| Crystal | System | Theory | Remark | Result |
|---|---|---|---|---|
| cyclo[C(CH₂CH₃)(SiH)CHCHCHCH]/IrSi(011), Si-terminated (axes b < a < c) | - | rev-vdW-DF2 | this method missed its lab check | E_f [CH₄(g)/SiH₄(g)/H₂(g) reference] 4.65 eV |
| interstitial N₂ in a-InGaZnO with In:Ga:Zn = 2:1:2 | adjacent to a void, where the charge 0 state is an N₂ molecule with no metal bound to either N, Fermi energy at the conduction band edge, relative to gaseous N₂ | r2SCAN meta-GGA | a learned potential made the glass; not checked against measurements; without dispersion; one site in one model | energy required to form the defect in charge state 0 0.77 eV |
| SiCl adsorbed on the Co/Si termination of CoSi(100) | - | RPBE//rev-vdW-DF2 | the same calculation in rev-vdW-DF2 missed its lab check | E_f [SiH₄(g)/HCl(g)/H₂(g) reference] -0.83 eV |
| SiCl₂F adsorbed on the Ni/Si termination of NiSi(111) | - | RPBE//rev-vdW-DF2 | the same calculation in rev-vdW-DF2 missed its lab check | formation energy referenced to gas-phase HF, SiH₄, HCl and H₂ -3.00 eV |
| RuCp(CO) adsorbed on Ru(0001) | - | r2SCAN+rVV10//rev-vdW-DF2 | the same calculation in rev-vdW-DF2 missed its lab check | reaction energy to form it from solid ruthenium and gaseous CH₄, H₂O and H₂ 6.34 eV |
| Mo(N(CH3)2)3 adsorbed on Mo(111) | - | RPBE//rev-vdW-DF2 | the same calculation in rev-vdW-DF2 missed its lab check | reaction energy to form it from solid molybdenum and gaseous CH₄, NH₃ and H₂ 5.39 eV |
| interstitial oxygen in low-density amorphous InGaZnO₄ (4.75 g/cm³) | at a site where it rests at charge 0 as a peroxide ion, with O bonded to Ga at 1.90 Å, Ga at 1.95 Å, and O bonded to Zn at 2.07 Å, In at 2.33 Å, Fermi level at the conduction band minimum, against ½O2 | HSE06 hybrid DFT | a learned potential made the glass; not checked against measurements, and a related check on crystals missed; a single hole may be bound too weakly; one site in one model | energy required to form the defect in charge state -1 0.13 eV |
| CH₃COH on the (111) surface of rhodium | - | rev-vdW-DF2 | this method missed its lab check | E_f [CH₄(g)/H₂O(g)/H₂(g) reference] 1.50 eV |
| cyclo[CH₂CH₂CHCHCH] adsorbate on the Ru/Si-terminated (110) facet of RuSi (CsCl type) | - | optB88-vdW//rev-vdW-DF2 | the same calculation in rev-vdW-DF2 missed its lab check | E_f (vs. CH₄(g), H₂(g)) 4.43 eV |
| CH2C(O)CHC(O)CO adsorbed on Cu(111) | - | optB88-vdW//rev-vdW-DF2 | the same calculation in rev-vdW-DF2 missed its lab check | E_f [CH₄(g)/H₂O(g)/H₂(g) reference] 7.97 eV |
| Ta(N(CH₃)₂)4 adsorbed on the Si-terminated TaSi₂(101̄2) surface | - | optB88-vdW//rev-vdW-DF2 | the same calculation in rev-vdW-DF2 missed its lab check | reaction energy to form it from solid tantalum and gaseous CH₄, NH₃ and H₂ 4.45 eV |
| CH3CHC adsorbed on Si-terminated ZrSi2(021) (axes c < a < b) | - | RPBE//rev-vdW-DF2 | the same calculation in rev-vdW-DF2 missed its lab check | E_f (vs. CH₄(g), H₂(g)) 3.60 eV |
| interstitial O near the interface of SiO2 on Si(001) under 1.5% biaxial compression | 6.0 Å into the amorphous SiO2 from interface 1, bonded to 2 Si at charge 0, bonded to 2 Si at charge -2, Fermi level at the VBM of Si, against O2 molecules | HSE06 hybrid DFT | one site in one model; the defect moves or rebonds away from this site; not checked against measurements | formation energy of the 0 charge state 1.21 eV |
| BO on the γ-TiAl(110) surface terminated by Al | - | rev-vdW-DF2 | this method missed its lab check | E_f [BH₃(g)/H₂O(g)/H₂(g) reference] -2.19 eV |
| an interstitial O2 molecule in amorphous In-Ga-Zn oxide (In:Ga:Zn = 10:1:1) | at a site beside a void where it rests at charge 0 as a triplet O2 molecule, with O bonded to Zn at 2.49 Å, and O bonded to no metal, Fermi level at the conduction band minimum, against O2 gas | DD-PBE0 | a learned potential made the glass; not checked against measurements, and a related check on crystals missed; without dispersion; one site in one model; includes a lasting rearrangement of the glass | energy required to form the defect in charge state -1 0.55 eV; energy required to form the defect in charge state -2 -0.64 eV |
| F dopant at the O site of amorphous In-Ga-O with cation ratio In:Ga = 3:1 | mean over sites, EF = E_CBM, vs. ½F₂ and ½O₂ | HSE06 hybrid DFT | a learned potential made the glass; not checked against measurements; some sites trap no further electrons; some of its traps are shallow in r2SCAN, and may ionise in a larger cell | energy required to form the defect in charge state -1 1.52 eV |
| SiH₃SiH₂ on Si-terminated tetragonal WSi₂(112) | - | RPBE//rev-vdW-DF2 | the same calculation in rev-vdW-DF2 missed its lab check | E_f (vs. SiH₄(g), H₂(g)) -0.41 eV |
| Al(CH2CHCH2)(CH3) adsorbed on Al/Rh-terminated RhAl(110) | - | rev-vdW-DF2 | this method missed its lab check | formation energy relative to Al(s), CH₄(g) and H₂(g) 1.71 eV |
| Al(C₂H₅)Cl adsorbed on the Al/Ir termination of IrAl(110) | - | optB88-vdW//rev-vdW-DF2 | the same calculation in rev-vdW-DF2 missed its lab check | reaction energy to form it from solid aluminum and gaseous CH₄, HCl and H₂ -1.90 eV |
| NbCp adsorbed on Si-terminated NbSi2(10-12) | - | optB88-vdW//rev-vdW-DF2 | the same calculation in rev-vdW-DF2 missed its lab check | formation energy relative to Nb(s), CH₄(g) and H₂(g) 3.32 eV |
| SiF(CH3)2 adsorbed on Pt(111) | - | r2SCAN+rVV10//rev-vdW-DF2 | the same calculation in rev-vdW-DF2 missed its lab check | formation energy referenced to gas-phase CH₄, SiH₄, HF and H₂ -2.67 eV |
| Ta(CH₃O)₃N adsorbed on the N-terminated (101̄1) surface of ε-TaN | - | RPBE//rev-vdW-DF2 | the same calculation in rev-vdW-DF2 missed its lab check | ΔE_form, energy zero set by solid Ta and CH₄, H₂O, NH₃ and H₂ gases -0.83 eV |
| F on O's site in amorphous In-Ga-Zn oxide (In:Ga:Zn = 3:1:1) | at an O site originally bonded to In at 2.03 Å, In at 2.06 Å, In at 2.09 Å, Fermi level at the conduction band minimum, against ½F2 and ½O2 | HSE06 (relaxed in HSE06) | a learned potential made the glass; not checked against measurements; one site in one model; includes a lasting rearrangement of the glass | energy required to form the defect in charge state -1 0.90 eV |
| interstitial F in amorphous In-Ga-Zn oxide (In:Ga:Zn = 2:3:1) | at a site where it rests at charge -1 as a fluoride ion, with F bonded to Ga at 2.02 Å, Zn at 2.11 Å, Fermi level at the conduction band minimum, against ½F2 | HSE06 hybrid DFT | a learned potential made the glass; not checked against measurements; one site in one model | energy required to form the defect in charge state -1 -3.06 eV |